Computed values

AlRu4Nb2Ti (space group R3m), R3m order with 25% unlike pairs by HSE (remark: doubtful: it includes the strain energy of another functional's geometry) -> formation enthalpy -0.79 eV per atom
Cd2Mg2CsAs3 (space group P-4m2) by HSE -> formation enthalpy -0.57 eV per atom
LaPtPO (space group P4/nmm) by r²SCAN -> formation enthalpy -2.13 eV per atom
AgAuLa (space group I4mm) by RPA@r2SCAN (remark: doubtful: it includes the strain energy of another functional's geometry) -> formation enthalpy -0.46 eV per atom
Cd3Pb2SeTe4 (space group Immm) by GGA-PBEsol -> formation enthalpy -0.32 eV per atom
SiSn (space group F-43m) by DFT-LDA -> formation enthalpy 0.14 eV per atom
VCrIr6 (space group P4/mmm) by HSE (remark: doubtful: it includes the strain energy of another functional's geometry) -> formation enthalpy -0.38 eV per atom
SnZnSeTe (space group R3m) by HSE (remark: doubtful: it includes the strain energy of another functional's geometry) -> formation enthalpy -0.40 eV per atom
Ca4SSe3 (space group R-3m) by GGA-PBEsol -> formation enthalpy -2.08 eV per atom
GaHf4O8 (space group F-43m) by HSE -> formation enthalpy -2.87 eV per atom
C16H22Br6F2P2Sn (space group P-1) by SevenNet-l3i5+D3(BJ) (machine-learned potential) -> formation enthalpy -0.32 eV per atom
Cd3GeO4 (space group P1) by r²SCAN -> formation enthalpy -1.28 eV per atom
GeSnSSe (space group Pmm2) by rVV10 -> formation enthalpy -0.40 eV per atom
Al3B4N4P3 (space group Imm2) by r2SCAN+rVV10 -> formation enthalpy -0.44 eV per atom
Zn2HgCdS4 (space group Ama2) by HSE -> formation enthalpy -0.69 eV per atom
Sn7Si (space group Cm) by r2SCAN-L (remark: doubtful: it includes the strain energy of another functional's geometry) -> formation enthalpy 0.08 eV per atom
Ni4YSi6 (space group I-42m) by vdW-DF-cx (remark: doubtful: it includes the strain energy of another functional's geometry) -> formation enthalpy -0.48 eV per atom
CrAl12 (space group Im-3) by HSE -> formation enthalpy 0.01 eV per atom
MoCuF6 (space group R-3) by r²SCAN (remark: doubtful: it includes the strain energy of another functional's geometry) -> formation enthalpy -2.35 eV per atom
InZr2N (space group P6_3/mmc) by GGA-PBEsol -> formation enthalpy -1.24 eV per atom
NiNb5 (space group P4/mmm) by HSE (remark: doubtful: it includes the strain energy of another functional's geometry) -> formation enthalpy 0.00 eV per atom
Zr4TiS5 (space group C2/m) by GGA-PBEsol -> formation enthalpy -1.52 eV per atom
In4BAs3Sb2 (space group R3m) by PBEsol+D3 (remark: doubtful: it includes the strain energy of another functional's geometry) -> formation enthalpy 0.05 eV per atom
Ru2TiTa (space group P4/mmm) by DFT-LDA -> formation enthalpy -0.52 eV per atom